Computed values

1. fluorinated anatase TiO2(101), with 5.2 terminal F and 5.2 bridging F per nm², recoil ejection of F from the surface, kick along the outward normal to the F atom, which has 1 F-Ti bond to the surface and is outermost, 1.16 nm² cell at 0 K, one trajectory after a recoil of 6.392 eV: r2SCAN molecular dynamics kinetic energy of the F along the normal (at 7.02 fs) 4.71 eV, kinetic energy of the F along the normal (at 15.72 fs) 2.77 eV, kinetic energy of the F along the normal (at 27.25 fs) 1.52 eV, kinetic energy of the F along the normal (at 39.7 fs) 0.97 eV, kinetic energy of the F along the normal (at 57.43 fs) 0.71 eV
2. amorphous HfO2 with fluorine, reconstructed, recoil ejection of F from the surface, T = 0 K, cell area A = 1.19 nm², E_recoil = 7.929 eV, outward and ⊥ surface, outermost F bound to 1 surface Hf, single trajectory: r2SCAN molecular dynamics (remark: the fragment may still share charge with the slab where its flight was stopped; a learned potential made the glass) kinetic energy of the F along the normal (at 6.23 fs) 6.33 eV, kinetic energy of the F along the normal (at 13.47 fs) 4.50 eV, kinetic energy of the F along the normal (at 20.51 fs) 3.43 eV, kinetic energy of the F along the normal (at 30.24 fs) 2.57 eV, kinetic energy of the F along the normal (at 41.34 fs) 2.07 eV, kinetic energy of the F along the normal (at 51.42 fs) 1.81 eV
3. initially bare Mo(110), then modified (added F: 21.5 per nm²), recoil ejection of F from the surface, kick along the outward normal to the F atom, which has 1 F-Mo bond to the surface and is outermost, 0.84 nm² cell at 0 K, one trajectory after a recoil of 5.745 eV: r2SCAN molecular dynamics kinetic energy of the F along the normal (at 7.48 fs) 3.97 eV, kinetic energy of the F along the normal (at 17.17 fs) 2.12 eV, kinetic energy of the F along the normal (at 30.45 fs) 1.16 eV, kinetic energy of the F along the normal (at 44.56 fs) 0.84 eV
4. hydroxylated α-Al2O3(0001), with 15.3 bridging OH per nm², then modified (added HF: 0.7 per nm²), recoil ejection of F from the surface, 9.583 eV primary knock-on atom F, 3.22 Å deeper than the outermost atom, 2 F–Al bonds to the slab, directed along the normal toward vacuum, 1.37 nm² cell, 0 K, one simulation: r2SCAN molecular dynamics kinetic energy of the F along the normal (at 46.32 fs) 3.91 eV, kinetic energy of the F along the normal (at 53.54 fs) 3.66 eV